Simulation summary

Task: estimate the r2SCAN+rVV10 result for ordered CdTe₀.₈S₀.₂ in I4̄.
Answer: volume per atom 32 Å³ per atom

Task: estimate the TASK result for CaCu₂O₂ in I4₁/amd.
Answer: computed energy difference ΔEg between the smallest direct and fundamental band gaps in TASK 0.00 eV

Task: estimate the r2SCAN+DMFT at 600 K with a U on the anions result for Na₂Ni₃O₅ in P1̄ (double counting: following, bands: r2scan, kelvin: 600, wavelength: 633).
Answer: DMFT-calculated reflectivity R at λ = 633 nm 15 %, α_DMFT(λ = 633 nm) 5.8 per μm, photon energy at α = 5 × 10⁴ cm⁻¹ for an insulator in DMFT 1.8 eV and DMFT-calculated solar absorptivity of the insulator at a film thickness of 200 nm 57.7 %

Q: What does r2SCAN, harmonic give for YHf3N4 in Cmmm?
A: The lowest Γ-point optical phonon frequency (r2SCAN, negative if imaginary) is 102 cm⁻¹, the ω_max(Γ) (r2SCAN, no LO-TO splitting) is 574 cm⁻¹, the ω_min at cell-doubling q-points (r2SCAN, negative if imaginary) is 87 cm⁻¹, the most negative vibrational frequency with the r2SCAN meta-GGA (0 if all frequencies are real) is 0 cm⁻¹, the phonon cutoff frequency from r2SCAN is 574 cm⁻¹ and the mode-averaged phonon frequency ω_avg from the r2SCAN meta-GGA is 317 cm⁻¹.